## Nb₃W₂ in C2/m, keeping the V₃W₂ lattice
PET-OMat-S (machine-learned potential) results
shear modulus (Hill average): 107.8 GPa
Young's modulus (Hill average): 299.5 GPa
Poisson's ratio (Hill average): 0.390
longitudinal speed of sound in a polycrystal: 6.346 km/s
transverse speed of sound in a polycrystal: 2.700 km/s
elastic Debye temperature: 372.4 K

## Sn₇S₂SeTe₄ in R3m
SevenNet-l3i5 (machine-learned potential) results
shear modulus (Hill average): 10.85 GPa
Young's modulus (Hill average): 29.39 GPa
elastic constant C11: 64.46 GPa
elastic constant C12: 25.67 GPa
elastic constant C13: 25.74 GPa
elastic constant C33: 35.00 GPa

## ordered Ba₀.₂₅Ca₀.₇₅Te in Cmmm
MACE-MPA-0 (machine-learned potential) results
shear modulus (Hill average): 22.28 GPa
Young's modulus (Hill average): 55.11 GPa
Poisson's ratio (Hill average): 0.237
longitudinal speed of sound in a polycrystal: 3.811 km/s
transverse speed of sound in a polycrystal: 2.238 km/s
elastic Debye temperature: 224.0 K

## GaInS2 in R-3m
r2SCAN results
shear modulus (Hill average): 21.90 GPa
Young's modulus (Hill average): 58.49 GPa
elastic constant C11: 99.15 GPa
elastic constant C12: 45.70 GPa
elastic constant C13: 36.15 GPa
elastic constant C33: 99.70 GPa

## CTi₂ in P3̄m1, keeping the CV₂ lattice
SevenNet-0 (machine-learned potential) results
shear modulus (Hill average): 112.4 GPa
Young's modulus (Hill average): 305.3 GPa
elastic constant C11: 617.7 GPa
elastic constant C12: 276.1 GPa
elastic constant C13: 254.3 GPa
elastic constant C33: 459.6 GPa

## Ca3Cu2Cd2P4 in P-3m1
PBEsol results
shear modulus (Hill average): 46.59 GPa
Young's modulus (Hill average): 115.0 GPa
elastic constant C11: 160.4 GPa
elastic constant C12: 49.85 GPa
elastic constant C13: 37.64 GPa

## ordered CdS₀.₂₅Se₀.₅Te₀.₂₅ in I4̄2m
PBEsol results
shear modulus (Hill average): 15.78 GPa
Young's modulus (Hill average): 43.00 GPa
elastic constant C11: 64.28 GPa
elastic constant C12: 45.88 GPa
elastic constant C13: 46.09 GPa

## Rb₂O in Pnma
PET-OMAD-S (machine-learned potential) results
shear modulus (Hill average): 8.86 GPa
Young's modulus (Hill average): 23.07 GPa
Poisson's ratio (Hill average): 0.302
longitudinal speed of sound in a polycrystal: 2.660 km/s
transverse speed of sound in a polycrystal: 1.417 km/s
elastic Debye temperature: 164.7 K

## TaSTe in F4̄3m
PET-OMat-S (machine-learned potential) results
remark: doubtful: the cell is unstable against strain in DFT
shear modulus (Hill average): 14.18 GPa
Young's modulus (Hill average): 39.27 GPa
elastic constant C11: 73.47 GPa
elastic constant C12: 48.44 GPa
elastic constant C44: 15.41 GPa
Poisson's ratio (Hill average): 0.385

## Cd₂GeSe₄ in I4̄2m
MACE-MPA-0 (machine-learned potential) results
shear modulus (Hill average): 11.63 GPa
Young's modulus (Hill average): 30.22 GPa
energy relative to the Aem2 structure: -61.29 meV/atom
Poisson's ratio (Hill average): 0.299
longitudinal speed of sound in a polycrystal: 2.890 km/s
transverse speed of sound in a polycrystal: 1.548 km/s

## NaAgSe in Cmme
MACE-MPA-0 (machine-learned potential) results
remark: doubtful: it relaxed to a cell whose proportions differ from the given one's by over 8%
shear modulus (Hill average): 5.79 GPa
Young's modulus (Hill average): 16.08 GPa
Poisson's ratio (Hill average): 0.390
longitudinal speed of sound in a polycrystal: 2.790 km/s
transverse speed of sound in a polycrystal: 1.187 km/s
elastic Debye temperature: 131.1 K

## Fe₂Au₆Ag in C2/m
EAM (force field) results
shear modulus (Hill average): 44.13 GPa
Young's modulus (Hill average): 122.0 GPa
Poisson's ratio (Hill average): 0.382
longitudinal speed of sound in a polycrystal: 3.744 km/s
transverse speed of sound in a polycrystal: 1.634 km/s
elastic Debye temperature: 219.7 K

## LaAu₄Pb₃ in P4/mmm
r2SCAN results
shear modulus (Hill average): 13.54 GPa
Young's modulus (Hill average): 37.93 GPa
elastic constant C11: 128.8 GPa
elastic constant C12: 44.89 GPa
elastic constant C13: 34.09 GPa
elastic constant C33: 95.00 GPa

## Ag₂TiGaO₄ in C2/m
MACE-MPA-0 (machine-learned potential) results
shear modulus (Hill average): 47.56 GPa
Young's modulus (Hill average): 126.7 GPa
elastic constant C11: 199.3 GPa
elastic constant C12: 78.09 GPa
elastic constant C13: 76.46 GPa
elastic constant C33: 287.0 GPa

## La₄SnPTe₂ in P2/m
MACE-MPA-0 (machine-learned potential) results
shear modulus (Hill average): 30.82 GPa
Young's modulus (Hill average): 77.41 GPa
Poisson's ratio (Hill average): 0.256
longitudinal speed of sound in a polycrystal: 3.946 km/s
transverse speed of sound in a polycrystal: 2.260 km/s
elastic Debye temperature: 232.9 K

## CaLa₂O₄ in Fd3̄m, keeping the CaY₂O₄ lattice
r2SCAN results
shear modulus (Hill average): 8.34 GPa
Young's modulus (Hill average): 24.63 GPa
elastic constant C11: 185.4 GPa
elastic constant C12: 183.5 GPa
elastic constant C44: 23.42 GPa